Computed values

first transition state in the aqueous cleavage of the Sn-O bond of Sn(OH)3-OSn(OH)3 (a cluster model of SnO2) by acetic acid, 3 further explicit waters, etchant at 1 mol/L, a path on which the metal first binds the new group; at this point: Sn-O forms / B3LYP-D4/C-PCM / imaginary frequency magnitude 64 cm⁻¹ / angle between the incoming and leaving groups at the reaction center 66 deg
the transition state of the gas-phase insertion Pt(CH3)2(CO)2 + SiF2 → Pt(SiF2CH3)(CH3)(CO)2, singlet path / ωB97X-D3(BJ) / imaginary frequency magnitude 292 cm⁻¹ / Hirshfeld group charge Q of the atoms originating from the first reactant 0.10 e
transition state of the gas-phase protolysis Ru(Me-amd)2(CO)2 + N2H4 → Ru(Me-amd)(NH2NH)(CO)2 + HMe-amd, singlet path; HMe-amd: N,N'-dimethylacetamidine, Me-amd: N,N'-dimethylacetamidinate / ωB97X-D3(BJ) / imaginary frequency magnitude 698 cm⁻¹ / Hirshfeld group charge Q of the atoms originating from the first reactant 0.08 e
activated complex in the gas-phase protolytic reaction between SiCl3NH2 and NH3 that yields SiCl2(NH2)2 and HCl, singlet pathway / ωB97X-D3(BJ) / imaginary frequency magnitude 146 cm⁻¹ / Hirshfeld group charge Q of the atoms originating from the first reactant -0.32 e
the transition state of the gas-phase reaction Ru(C2H5)Cp(CO)2 + Si(OH)(NH2)3 → Ru(OSi(NH2)3)Cp(CO)2 + C2H6, singlet path; second reactant: a molecular model of a silanol on nitride; surface modeled: silicon nitride / ωB97X-D3(BJ) (remark: another of the model's groups binds in the highest saddle, which may lie too low) / imaginary frequency magnitude 1424 cm⁻¹ / r(Ru–N) for the extra bond linking the two reactants 2.17 Å / Mayer bond order of the extra ruthenium–nitrogen bond connecting the two reactant fragments 0.42 / Mayer bond order of the extra ruthenium–hydrogen bond connecting the two reactant fragments 0.15 / Hirshfeld group charge Q of the atoms originating from the first reactant 0.00 e
the transition state of the gas-phase protolysis TiCpCl3 + HI → TiCpCl2I + HCl, singlet path / ωB97X-D3(BJ) / imaginary frequency magnitude 394 cm⁻¹ / Hirshfeld group charge Q of the atoms originating from the first reactant -0.03 e
transition state of the gas-phase protolysis TaH3Cp2 + HI → TaH2Cp2I + H2, singlet pathway / ωB97X-D3(BJ) / imaginary frequency magnitude 482 cm⁻¹ / r(Ta–H) for the extra bond linking the two reactants 2.69 Å / Mayer bond order of the extra tantalum–hydrogen bond connecting the two reactant fragments 0.14 / Hirshfeld group charge Q of the atoms originating from the first reactant 0.54 e
transition state of the gas-phase oxidative addition Ru(Me-amd)2(CO) + Si2H6 → Ru(Me-amd)2(SiH3)2(CO), singlet path; Me-amd: N,N'-dimethylacetamidinate / ωB97X-D3(BJ) / imaginary frequency magnitude 174 cm⁻¹ / Hirshfeld group charge Q of the atoms originating from the first reactant 0.05 e
activated complex in the gas-phase protolytic reaction between Pt(CH3)2(CO)2 and HBr that yields Pt(CH3)Br(CO)2 and CH4, singlet pathway / ωB97X-D3(BJ) / imaginary frequency magnitude 1088 cm⁻¹ / r(Pt–H) for the extra bond linking the two reactants 1.92 Å / Mayer bond order of the extra platinum–hydrogen bond connecting the two reactant fragments 0.15 / Hirshfeld group charge Q of the atoms originating from the first reactant 0.35 e
transition state of the gas-phase oxidative addition Ir(hfac)(CO)2 + SiH2Cl2 → Ir(SiH2Cl)(hfac)Cl(CO)2, singlet path; hfac: hexafluoroacetylacetonate / ωB97X-D3(BJ) / imaginary frequency magnitude 132 cm⁻¹ / Hirshfeld group charge Q of the atoms originating from the first reactant 0.08 e
NbF5 + SiCl(CH3)3 → NbClF4 + SiF(CH3)3 ligand-exchange transition state in the gas phase, singlet pathway / ωB97X-D3(BJ) / imaginary frequency magnitude 201 cm⁻¹ / Hirshfeld group charge Q of the atoms originating from the first reactant -0.11 e
activated complex in the gas-phase protolytic reaction between In(CH3)2Cl and HCl that yields In(CH3)Cl2 and CH4, singlet pathway / ωB97X-D3(BJ) / imaginary frequency magnitude 1062 cm⁻¹ / Hirshfeld group charge Q of the atoms originating from the first reactant 0.07 e
first transition state in the aqueous cleavage of the Sn-O bond of Sn(OH)3-OIn(OH)2(H2O) (a cluster model of an oxide of In, Ga, Zn or Sn, such as IGZO or ITO) by HF, 3 further explicit waters, etchant at 1 mol/L, a path on which the metal first binds the new group; at this point: Sn-F forms / B3LYP-D4/C-PCM / imaginary frequency magnitude 68 cm⁻¹ / angle between the incoming and leaving groups at the reaction center 74 deg
transition state of the gas-phase reaction HfCp2Cl2 + cyclo[OSiH2OSiH2] → Hf(OSiH2OSiH2(cyclo[CHCHCHCHCH]))CpCl2, singlet path; second reactant: a molecular model of a siloxane ring of two Si; surface modeled: silica / ωB97X-D3(BJ) / imaginary frequency magnitude 152 cm⁻¹ / r(Cl–Si) for the extra bond linking the two reactants 2.91 Å / Mayer bond order of the extra chlorine–silicon bond connecting the two reactant fragments 0.16 / Hirshfeld group charge Q of the atoms originating from the first reactant 0.20 e
the transition state of the gas-phase protolysis ReF6 + (CH3)3CNH2 → Re((CH3)3CNH)F5 + HF, doublet path / ωB97X-D3(BJ) / imaginary frequency magnitude 489 cm⁻¹ / Hirshfeld group charge Q of the atoms originating from the first reactant -0.21 e / sum of atomic spin populations over the first reactant 0.99
the transition state of the gas-phase oxidative addition Ru(PF3)4 + HCl → RuHCl(PF3)4, singlet path / ωB97X-D3(BJ) / imaginary frequency magnitude 1924 cm⁻¹ / Hirshfeld group charge Q of the atoms originating from the first reactant 0.01 e
abstraction saddle point of the gas-phase reaction Nb(CH3O)5 + CH3 → Nb(CH3O)4(HCHO) + CH4, on the doublet potential energy surface / ωB97X-D3(BJ) / imaginary frequency magnitude 1708 cm⁻¹ / Hirshfeld group charge Q of the atoms originating from the first reactant 0.03 e / sum of atomic spin populations over the first reactant 0.47
abstraction saddle point of the gas-phase reaction SiH(CH3)3 + CF3 → SiH(CH2)(CH3)2 + CHF3, on the doublet potential energy surface / ωB97X-D3(BJ) / imaginary frequency magnitude 1792 cm⁻¹ / Hirshfeld group charge Q of the atoms originating from the first reactant 0.05 e / sum of atomic spin populations over the first reactant 0.51
transition state of the gas-phase protolysis Cu(iPr-amd) + (CH3)2NNH2 → Cu(CH3N(CH3)NH) + HiPr-amd, singlet path; HiPr-amd: N,N'-diisopropylacetamidine, iPr-amd: N,N'-diisopropylacetamidinate / ωB97X-D3(BJ) / imaginary frequency magnitude 1344 cm⁻¹ / Hirshfeld group charge Q of the atoms originating from the first reactant 0.09 e
W(CH3)3F3 + Al(CH3)3 → W(CH3)4F2 + Al(CH3)2F ligand-exchange transition state in the gas phase, step 1 of the 2-step singlet mechanism / ωB97X-D3(BJ) / imaginary frequency magnitude 99 cm⁻¹ / Hirshfeld group charge Q of the atoms originating from the first reactant 0.22 e
transition state of the gas-phase reaction HfCp2Cl2 + cyclo[OSiH2OSiH2OSiH2] → Hf(OSiH2OSiH2OSiH2(cyclo[CHCHCHCHCH]))CpCl2, singlet path; second reactant: a molecular model of a siloxane ring of three Si; surface modeled: silica / ωB97X-D3(BJ) (remark: another of the model's groups binds in the highest saddle, which may lie too low) / imaginary frequency magnitude 122 cm⁻¹ / r(Hf–Si) for the extra bond linking the two reactants 2.95 Å / Mayer bond order of the extra hafnium–silicon bond connecting the two reactant fragments 0.22 / r(Hf–H) for the extra bond linking the two reactants 2.18 Å / Mayer bond order of the extra hafnium–hydrogen bond connecting the two reactant fragments 0.21 / r(C–Si) for the extra bond linking the two reactants 2.41 Å
first transition state for NH3-assisted hydrolysis of the In–P bond in In(OH)2(H2O)-PH2 (InP cluster model) in aqueous solution, 3 further explicit waters, etchant at 1 mol/L, hydrolysis; at this point: H transfer / B3LYP-D4/C-PCM / imaginary frequency magnitude 424 cm⁻¹
NbI5 + SiH2Cl2 → NbHI4 + SiHCl2I ligand-exchange transition state in the gas phase, singlet pathway / ωB97X-D3(BJ) / imaginary frequency magnitude 50 cm⁻¹ / r(Nb–Si) for the extra bond linking the two reactants 3.27 Å / Mayer bond order of the extra niobium–silicon bond connecting the two reactant fragments 0.22 / Hirshfeld group charge Q of the atoms originating from the first reactant 0.16 e
the second transition state in the aqueous cleavage of the W-O bond of WO2(OH)-OWO2OH (a cluster model of WO3) by H2SO4, 3 further explicit waters, etchant at 1 mol/L, its parts already together, a path on which the metal first binds the new group; at this point: W-O forms / B3LYP-D4/C-PCM / imaginary frequency magnitude 52 cm⁻¹ / angle between the incoming and leaving groups at the reaction center 77 deg